Relaxed structures from a DFT study of interstitial H at the Sb core of the 90° Shockley partial in GaSb (F-43m)

They can include metastable forms and reference structures, such as a clean host or a free molecule. Learned potentials proposed many of the starting structures, and made any amorphous part.

The defect in the dipole's cell (Ga288HSb288, charge -3), relaxed in r2SCAN:
577
Lattice="21.2393 -21.3152 0.0118 23.7565 21.3152 -0.032 0 0 17.3492" pbc="T T T"
Sb 22.108 -18.212 0.014
Ga 24.582 -17.31 0.012
Sb 24.481 -14.653 0.009
Ga 19.466 -13.768 0.01
Ga 26.947 -13.713 0.004
Sb 11.877 -11.127 0.008
Sb 19.439 -11.103 0.009
Sb 26.919 -11.072 0.003
Ga 21.949 -10.214 0.009
Sb 21.989 -7.555 0.014
Sb 29.433 -7.555 0.002
Ga 16.984 -6.66 0.002
Ga 24.497 -6.656 0.013
Ga 31.925 -6.69 0.021
Ga 9.31 -6.63 0.008
Sb 31.957 -4.053 0.014
Sb 9.22 -3.963 0.013
Sb 17.109 -3.998 0
Sb 24.619 -4 0.023
Ga 4.161 -3.102 0.011
Ga 19.663 -3.121 0.011
Ga 27.13 -3.092 0.018
Sb 20.014 -0.474 0.013
Sb 27.469 -0.45 0.022
Ga 1.263 0.449 0.046
Ga 22.535 0.439 0.01
Sb 30.423 3.047 -0.008
Sb 38.323 3.025 -0.01
Sb 22.846 3.09 0.005
Sb 15.506 3.231 0.001
Ga 33.035 3.863 0.004
Ga 17.987 4.045 0.003
Ga 25.372 3.994 0.003
Ga 40.815 3.986 -0.017
Sb 33.08 6.571 -0.019
Sb 18.062 6.676 -0.004
Sb 25.495 6.655 -0.003
Ga 28.016 7.546 -0.004
Ga 35.615 7.483 -0.023
Ga 20.548 7.553 -0.006
Sb 13.119 10.205 -0.017
Sb 20.579 10.197 -0.014
Sb 28.06 10.21 -0.012
Ga 15.621 11.025 -0.009
Ga 23.064 11.102 -0.015
Ga 30.578 11.098 -0.016
Sb 15.608 13.649 0.001
Sb 23.034 13.755 -0.023
Sb 30.559 13.767 -0.022
Ga 25.523 14.654 -0.021
Sb 25.427 17.31 -0.027
Ga 34.465 -3.298 0.092
Sb 3.8 -0.446 0.104
Ga 8.607 0.432 0.074
Ga 14.939 0.671 0.348
Sb 34.926 -0.704 0.428
Ga 12.653 0.663 1.346
Sb 37.543 -0.666 1.946
Sb 13.231 -3.872 2.001
Sb 11.867 3.154 2.024
Sb 30.625 -11.083 2.148
Ga 13.175 -6.563 2.091
Ga 38.007 -3.268 2.117
Ga 15.859 -3.057 2.146
Ga 7.026 4.061 2.122
Ga 14.278 4.148 2.134
Sb 36.87 6.529 2.144
Ga 9.412 7.605 2.099
Sb 31.859 10.205 2.147
Sb 19.305 13.713 2.137
Sb 26.795 13.774 2.15
Ga 21.774 14.627 2.144
Sb 21.673 17.277 2.131
Ga 24.136 18.189 2.136
Sb 18.359 -18.22 2.181
Ga 20.848 -17.31 2.184
Sb 20.737 -14.655 2.177
Sb 28.186 -14.614 2.154
Ga 15.635 -13.826 2.173
Ga 23.231 -13.76 2.175
Sb 15.644 -11.131 2.167
Sb 23.201 -11.104 2.174
Ga 33.12 -10.255 2.167
Ga 10.622 -10.183 2.179
Ga 18.166 -10.226 2.18
Ga 25.692 -10.194 2.177
Sb 18.212 -7.55 2.189
Sb 33.114 -7.63 2.181
Sb 10.638 -7.481 2.172
Sb 25.731 -7.543 2.18
Ga 35.616 -6.86 2.2
Ga 20.742 -6.669 2.185
Ga 28.228 -6.646 2.173
Sb 35.598 -4.259 2.249
Sb 5.469 -3.971 2.186
Sb 20.871 -4.006 2.198
Sb 28.339 -3.995 2.183
Ga 23.402 -3.102 2.192
Ga 30.845 -3.111 2.203
Ga 7.974 -3.024 2.226
Sb 23.705 -0.45 2.205
Sb 31.111 -0.46 2.192
Sb 16.405 -0.44 2.246
Ga 18.898 0.431 2.208
Ga 42.529 0.445 2.158
Ga 26.25 0.455 2.184
Sb 34.244 2.998 2.218
Sb 4.593 3.101 2.168
Sb 19.141 3.087 2.173
Sb 26.609 3.104 2.171
Ga 36.895 3.806 2.153
Ga 21.638 3.988 2.176
Ga 29.175 3.975 2.158
Sb 21.76 6.644 2.164
Sb 29.275 6.649 2.159
Sb 14.346 6.758 2.164
Ga 16.846 7.548 2.166
Ga 31.82 7.514 2.15
Ga 24.26 7.551 2.164
Sb 16.86 10.175 2.164
Sb 24.307 10.211 2.156
Ga 19.337 11.072 2.152
Ga 26.811 11.112 2.156
Ga 29.302 14.679 2.153
Sb 23.799 20.847 2.158
Ga 5.107 0.46 2.252
Sb 7.694 -0.358 2.414
Ga 33.618 0.39 2.438
Sb 12.668 -0.386 3.874
Ga 12.084 -2.983 4.225
Ga 10.665 4.114 4.223
Sb 10.652 6.742 4.25
Sb 22.124 -18.209 4.345
Ga 24.597 -17.301 4.348
Sb 16.938 -14.7 4.338
Sb 24.483 -14.649 4.342
Ga 19.45 -13.79 4.344
Ga 26.96 -13.745 4.337
Sb 11.876 -11.133 4.344
Sb 19.436 -11.124 4.342
Sb 26.925 -11.094 4.34
Ga 14.384 -10.183 4.325
Ga 21.946 -10.226 4.343
Ga 29.408 -10.198 4.325
Sb 21.996 -7.565 4.345
Sb 29.43 -7.557 4.341
Sb 14.409 -7.485 4.3
Ga 24.502 -6.653 4.347
Ga 31.923 -6.702 4.349
Ga 9.393 -6.51 4.349
Sb 39.243 -4.102 4.301
Ga 4.127 -3.12 4.342
Sb 3.777 -0.459 4.347
Sb 41.273 -0.486 4.278
Ga 38.658 0.314 4.252
Ga 1.268 0.453 4.326
Sb 38.259 2.983 4.31
Sb 15.427 3.096 4.279
Sb 22.852 3.094 4.345
Sb 8.2 3.228 4.324
Ga 40.772 3.945 4.308
Ga 17.918 3.968 4.335
Ga 25.379 4.003 4.339
Sb 18.036 6.619 4.332
Sb 33.057 6.624 4.342
Sb 25.506 6.667 4.332
Ga 20.524 7.52 4.332
Ga 35.609 7.475 4.318
Ga 13.125 7.606 4.333
Ga 28.031 7.563 4.326
Sb 13.121 10.225 4.335
Sb 20.564 10.171 4.321
Sb 28.085 10.236 4.321
Ga 15.63 11.02 4.34
Ga 23.05 11.081 4.325
Ga 30.609 11.142 4.316
Sb 23.021 13.736 4.314
Sb 30.624 13.83 4.314
Ga 18.069 14.579 4.308
Ga 25.509 14.635 4.315
Sb 25.402 17.29 4.307
Ga 20.43 18.186 4.294
Ga 16.954 -6.625 4.355
Sb 31.987 -4.066 4.367
Sb 17.044 -3.951 4.369
Sb 24.635 -3.998 4.352
Sb 9.421 -3.798 4.354
Ga 34.461 -3.207 4.399
Ga 19.618 -3.101 4.36
Ga 27.149 -3.09 4.354
Sb 19.96 -0.453 4.441
Sb 27.445 -0.44 4.364
Ga 15.152 0.423 4.396
Ga 22.5 0.444 4.39
Ga 29.977 0.452 4.38
Sb 30.392 3.096 4.354
Ga 32.985 3.945 4.374
Sb 15.619 13.635 4.352
Sb 34.959 -0.628 4.47
Ga 8.801 0.664 4.689
Ga 11.079 0.655 5.696
Ga 42.539 0.427 6.43
Sb 11.814 3.146 6.371
Ga 9.423 7.586 6.438
Sb 18.348 -18.235 6.501
Ga 20.839 -17.322 6.51
Sb 20.733 -14.663 6.512
Sb 28.184 -14.607 6.52
Ga 15.627 -13.832 6.499
Ga 23.229 -13.766 6.513
Sb 15.642 -11.137 6.487
Sb 23.198 -11.107 6.513
Sb 30.633 -11.093 6.486
Ga 10.62 -10.187 6.511
Ga 18.166 -10.238 6.506
Ga 25.69 -10.195 6.505
Ga 33.118 -10.233 6.51
Sb 18.22 -7.567 6.504
Sb 33.119 -7.611 6.518
Sb 10.636 -7.487 6.515
Sb 25.729 -7.542 6.515
Ga 35.617 -6.82 6.524
Ga 20.747 -6.679 6.51
Ga 13.17 -6.568 6.49
Ga 28.227 -6.644 6.511
Sb 35.624 -4.214 6.535
Sb 5.44 -4.007 6.5
Sb 20.879 -4.019 6.51
Sb 28.338 -3.993 6.527
Sb 13.219 -3.875 6.481
Ga 38.047 -3.225 6.479
Ga 7.933 -3.055 6.502
Ga 23.409 -3.111 6.517
Ga 30.842 -3.107 6.533
Sb 37.581 -0.637 6.465
Sb 23.735 -0.461 6.53
Ga 26.244 0.467 6.523
Sb 34.234 2.971 6.529
Sb 4.59 3.113 6.507
Sb 19.115 3.077 6.513
Sb 26.597 3.114 6.517
Ga 36.872 3.791 6.486
Ga 14.299 4.009 6.465
Ga 21.627 3.975 6.51
Ga 29.148 4.005 6.518
Ga 7.034 4.072 6.519
Sb 36.866 6.518 6.482
Sb 21.754 6.636 6.504
Sb 14.325 6.658 6.484
Sb 29.264 6.671 6.506
Ga 16.82 7.509 6.499
Ga 24.258 7.538 6.503
Ga 31.803 7.546 6.507
Sb 16.853 10.144 6.506
Sb 24.302 10.198 6.494
Sb 31.85 10.226 6.495
Ga 19.332 11.052 6.489
Ga 26.807 11.093 6.492
Sb 19.309 13.694 6.475
Sb 26.781 13.754 6.483
Ga 21.774 14.628 6.48
Ga 29.286 14.649 6.479
Sb 21.68 17.281 6.465
Ga 24.145 18.197 6.476
Sb 23.847 20.86 6.473
Ga 15.81 -3.017 6.561
Sb 31.166 -0.466 6.558
Sb 7.349 -0.437 6.608
Ga 33.745 0.304 6.603
Ga 18.663 0.437 6.602
Ga 4.871 0.451 6.553
Sb 16.06 -0.355 6.749
Sb 11.077 -0.414 8.202
Ga 38.914 0.381 8.491
Sb 14.444 -7.538 8.635
Sb 39.245 -4.136 8.644
Ga 11.716 -3.01 8.55
Sb 41.408 -0.498 8.616
Sb 38.303 2.997 8.628
Ga 40.795 3.976 8.634
Ga 10.679 4.095 8.559
Sb 10.643 6.722 8.607
Ga 35.603 7.477 8.649
Ga 13.125 7.573 8.648
Ga 18.072 14.551 8.648
Sb 25.426 17.307 8.646
Ga 20.429 18.157 8.636
Sb 22.113 -18.214 8.682
Ga 24.586 -17.31 8.683
Sb 16.947 -14.674 8.67
Sb 24.484 -14.652 8.681
Ga 19.457 -13.773 8.679
Ga 26.949 -13.711 8.676
Sb 11.873 -11.131 8.681
Sb 19.434 -11.108 8.68
Sb 26.923 -11.07 8.676
Ga 14.394 -10.222 8.659
Ga 21.945 -10.217 8.68
Ga 29.414 -10.19 8.654
Sb 21.986 -7.558 8.686
Sb 29.44 -7.548 8.675
Ga 16.981 -6.663 8.675
Ga 24.495 -6.656 8.685
Ga 31.935 -6.687 8.687
Ga 9.308 -6.63 8.685
Sb 9.219 -3.963 8.689
Sb 17.107 -4 8.673
Sb 24.617 -4 8.693
Sb 32.006 -4.047 8.697
Ga 34.504 -3.235 8.71
Ga 4.161 -3.106 8.685
Ga 19.66 -3.122 8.685
Ga 27.129 -3.092 8.691
Sb 20.013 -0.475 8.69
Sb 27.409 -0.44 8.701
Ga 1.268 0.446 8.709
Ga 8.606 0.43 8.749
Ga 22.534 0.44 8.692
Ga 29.929 0.457 8.688
Sb 8.263 3.11 8.657
Sb 22.846 3.091 8.685
Sb 30.384 3.095 8.689
Sb 15.509 3.231 8.677
Ga 32.985 3.93 8.684
Ga 17.99 4.045 8.68
Ga 25.372 3.995 8.692
Sb 33.055 6.614 8.674
Sb 18.064 6.676 8.675
Sb 25.496 6.656 8.679
Ga 28.019 7.543 8.684
Ga 20.549 7.555 8.672
Sb 13.12 10.201 8.656
Sb 20.578 10.2 8.666
Sb 28.06 10.208 8.67
Ga 15.621 11.022 8.671
Ga 23.065 11.1 8.662
Ga 30.578 11.094 8.673
Sb 15.607 13.643 8.679
Sb 23.033 13.753 8.652
Sb 30.558 13.764 8.659
Ga 25.523 14.651 8.654
Sb 34.974 -0.64 8.794
Sb 3.803 -0.448 8.774
Ga 14.941 0.672 9.024
Ga 12.654 0.663 10.02
Sb 37.696 -0.608 10.589
Sb 13.231 -3.872 10.675
Sb 11.867 3.155 10.699
Sb 18.359 -18.216 10.832
Ga 20.849 -17.31 10.846
Sb 20.738 -14.654 10.845
Sb 28.188 -14.612 10.828
Ga 15.634 -13.828 10.842
Ga 23.232 -13.761 10.845
Sb 15.644 -11.133 10.838
Sb 23.2 -11.104 10.846
Sb 30.631 -11.078 10.821
Ga 25.69 -10.196 10.849
Ga 33.128 -10.245 10.837
Sb 10.638 -7.482 10.846
Ga 28.224 -6.651 10.843
Ga 13.175 -6.565 10.764
Ga 38.052 -3.211 10.805
Ga 15.859 -3.057 10.82
Ga 33.599 0.356 10.815
Ga 42.541 0.452 10.799
Sb 34.248 2.975 10.846
Sb 4.592 3.102 10.842
Ga 36.902 3.794 10.802
Ga 7.026 4.063 10.795
Ga 14.278 4.149 10.809
Sb 36.87 6.52 10.81
Sb 21.76 6.644 10.842
Sb 14.346 6.759 10.84
Ga 9.415 7.61 10.771
Ga 16.846 7.552 10.844
Ga 24.26 7.551 10.846
Sb 16.86 10.18 10.845
Sb 24.306 10.211 10.835
Sb 31.86 10.199 10.842
Ga 19.338 11.073 10.838
Ga 26.81 11.113 10.836
Sb 19.306 13.714 10.832
Sb 26.794 13.776 10.827
Ga 21.775 14.627 10.821
Ga 29.301 14.681 10.832
Sb 21.677 17.277 10.81
Ga 24.139 18.189 10.811
Sb 23.807 20.847 10.821
Ga 10.621 -10.185 10.855
Ga 18.166 -10.227 10.852
Sb 18.212 -7.551 10.862
Sb 33.125 -7.618 10.85
Sb 25.727 -7.545 10.851
Ga 35.622 -6.811 10.864
Ga 20.742 -6.67 10.858
Sb 35.619 -4.199 10.885
Sb 5.467 -3.969 10.863
Sb 20.871 -4.007 10.871
Sb 28.331 -3.999 10.853
Ga 23.402 -3.102 10.866
Ga 30.835 -3.117 10.858
Ga 7.973 -3.023 10.902
Sb 23.7 -0.451 10.89
Sb 31.071 -0.463 10.868
Sb 16.406 -0.44 10.922
Ga 18.899 0.43 10.886
Ga 5.102 0.46 10.927
Ga 26.243 0.455 10.896
Sb 19.142 3.086 10.85
Sb 26.608 3.103 10.865
Ga 21.638 3.987 10.856
Ga 29.175 3.974 10.884
Sb 29.276 6.648 10.856
Ga 31.823 7.505 10.866
Sb 7.691 -0.357 11.09
H 36.07 -0.72 12.375
Sb 12.667 -0.386 12.548
Ga 38.792 0.393 12.825
Ga 12.084 -2.983 12.899
Sb 41.345 -0.471 12.947
Ga 10.665 4.118 12.897
Sb 10.652 6.746 12.924
Sb 22.115 -18.208 13.017
Ga 24.591 -17.305 13.021
Sb 16.96 -14.674 13.007
Sb 24.477 -14.653 13.015
Ga 19.467 -13.776 13.013
Ga 26.955 -13.754 13.011
Sb 11.879 -11.135 13.015
Sb 19.444 -11.112 13.014
Sb 26.914 -11.106 13.013
Ga 14.388 -10.182 12.996
Ga 21.953 -10.221 13.016
Ga 29.396 -10.219 12.997
Sb 21.998 -7.562 13.019
Sb 29.403 -7.585 13.014
Sb 14.411 -7.484 12.973
Ga 24.503 -6.653 13.02
Ga 31.892 -6.747 13.016
Ga 16.956 -6.624 13.029
Ga 9.394 -6.51 13.024
Sb 39.233 -4.069 13.003
Sb 24.634 -4 13.024
Sb 17.046 -3.95 13.043
Sb 9.421 -3.797 13.029
Ga 34.365 -3.365 13.048
Ga 4.126 -3.114 13.018
Ga 19.621 -3.102 13.035
Ga 27.146 -3.092 13.032
Sb 3.77 -0.455 13.023
Sb 27.482 -0.451 13.046
Ga 1.257 0.455 13.003
Sb 30.427 3.038 13.05
Sb 38.307 3.037 12.964
Sb 15.425 3.097 12.954
Sb 22.852 3.092 13.025
Sb 8.2 3.232 12.999
Ga 17.916 3.967 13.01
Ga 25.378 4.002 13.029
Ga 40.811 3.977 12.967
Sb 18.035 6.619 13.007
Sb 33.086 6.557 13.038
Sb 25.506 6.667 13.013
Ga 20.523 7.518 13.009
Ga 35.621 7.472 12.988
Ga 13.126 7.613 13.007
Ga 28.029 7.566 13.014
Sb 13.121 10.235 13.01
Sb 20.565 10.169 13
Sb 28.085 10.238 13.002
Ga 15.626 11.044 13.014
Ga 23.049 11.085 13.001
Ga 30.61 11.144 13
Sb 15.611 13.667 13.024
Sb 23.022 13.74 12.992
Sb 30.624 13.832 12.993
Ga 18.065 14.603 12.998
Ga 25.508 14.64 12.991
Sb 25.402 17.296 12.984
Ga 20.432 18.19 12.974
Sb 31.884 -4.125 13.051
Sb 34.472 -0.733 13.083
Sb 19.961 -0.453 13.12
Ga 15.15 0.423 13.071
Ga 22.501 0.442 13.077
Ga 33.043 3.843 13.058
Ga 30.049 0.372 13.17
Ga 8.799 0.667 13.364
Ga 11.078 0.656 14.37
Sb 11.813 3.148 15.045
Ga 37.983 -3.14 15.146
Sb 37.76 -0.475 15.081
Ga 42.541 0.448 15.133
Ga 14.298 4.012 15.139
Ga 9.424 7.59 15.114
Sb 21.678 17.29 15.148
Sb 18.348 -18.218 15.182
Ga 20.842 -17.317 15.188
Sb 20.734 -14.658 15.188
Sb 28.184 -14.605 15.195
Ga 15.681 -13.778 15.176
Ga 23.229 -13.766 15.188
Sb 15.666 -11.1 15.163
Sb 23.195 -11.108 15.188
Sb 30.634 -11.089 15.161
Ga 10.623 -10.19 15.184
Ga 18.187 -10.216 15.181
Ga 25.686 -10.2 15.18
Ga 33.121 -10.222 15.187
Sb 18.231 -7.551 15.179
Sb 33.117 -7.598 15.195
Sb 10.637 -7.489 15.189
Sb 25.721 -7.55 15.191
Ga 35.616 -6.792 15.205
Ga 20.757 -6.669 15.186
Ga 28.217 -6.656 15.187
Ga 13.171 -6.569 15.164
Sb 35.588 -4.172 15.224
Sb 5.439 -4 15.175
Sb 20.887 -4.012 15.186
Sb 28.318 -4.012 15.204
Sb 13.219 -3.875 15.155
Ga 7.933 -3.052 15.176
Ga 23.418 -3.107 15.193
Ga 15.811 -3.018 15.235
Ga 30.785 -3.049 15.209
Sb 23.755 -0.46 15.208
Sb 31.446 -0.509 15.231
Ga 4.866 0.454 15.23
Ga 26.275 0.453 15.204
Sb 34.473 2.996 15.223
Sb 4.586 3.116 15.183
Sb 19.112 3.075 15.187
Sb 26.617 3.105 15.192
Ga 37.006 3.92 15.166
Ga 21.622 3.973 15.185
Ga 29.178 3.99 15.191
Ga 7.032 4.074 15.194
Sb 21.752 6.633 15.178
Sb 36.932 6.605 15.158
Sb 14.323 6.662 15.158
Sb 29.274 6.659 15.179
Ga 16.818 7.515 15.17
Ga 24.253 7.541 15.177
Ga 31.818 7.521 15.178
Sb 16.85 10.151 15.174
Sb 24.301 10.201 15.168
Sb 31.858 10.209 15.167
Ga 19.33 11.055 15.164
Ga 26.804 11.1 15.167
Sb 19.309 13.699 15.151
Sb 26.781 13.76 15.158
Ga 21.774 14.635 15.157
Ga 29.284 14.657 15.153
Ga 24.144 18.202 15.155
Sb 23.843 20.866 15.158
Sb 7.346 -0.434 15.283
Ga 18.66 0.436 15.277
Sb 16.058 -0.356 15.423
Ga 35.216 0.403 15.367
Sb 11.077 -0.414 16.875
Ga 11.717 -3.01 17.224
Ga 10.679 4.096 17.234
Ga 14.399 -10.217 17.337
Ga 29.41 -10.195 17.331
Sb 14.445 -7.535 17.311
Sb 39.224 -4.1 17.289
Sb 41.398 -0.478 17.321
Ga 30.033 0.383 17.264
Ga 38.892 0.388 17.281
Sb 8.263 3.112 17.331
Sb 10.642 6.724 17.283
Ga 13.125 7.577 17.323
Ga 18.066 14.577 17.309
Ga 20.419 18.174 17.314
Sb 16.958 -14.663 17.353
